| crystal | symmetry | theory | lowest ω_opt(Γ) (< 0 if imaginary) [cm⁻¹] |
|---|---|---|---|
| triclinic C4H24Cl2N8NiO8Se4 | P-1 | rVV10 | 45.04 |
| monoclinic FeIr4Ni2Pd | Pm | SevenNet-0 (machine-learned potential) | 46.88 |
| monoclinic SrBa2PbTe4 | P2/m | SevenNet-l3i5 (machine-learned potential) | 26.16 |
| cubic Sc6Al2O | Fm-3m | PBEsol | 105.8 |
| trigonal Ba2SrAl2SnS9 | P-3m1 | MACE-MPA-0 (machine-learned potential) | -70.02 |
| orthorhombic MgZrPt4Ga2 | Amm2 | MACE-MPA-0 (machine-learned potential) | 55.72 |
| rhombohedral ZrTaCr2C4 | R-3m | PET-OMat-S (machine-learned potential) | 67.02 |
| hexagonal MoNi3 | P63/mmc | GAM | 124.4 |